DFT results

Crystal  Symmetry  Functional  Zr 4d PDOS at EF (states/eV/Zr atom)  Rh 4d PDOS at EF (states/eV/Rh atom)  Zn 3d PDOS at EF (states/eV/Zn atom)
Zr-Rh-Zn compound Zr₃Rh₄Zn  R-3m  r²SCAN  0.67  0.75  0.008